Simulation summary

- Li12UN6 in R-3: r2SCAN hole mass (in the ab plane) 2.9 m_e, hole mass (along c) 1.3 m_e